PBEsol run on Sc2HgIn (space group Fm-3m, #225) finished: formation energy = -0.52 eV per atom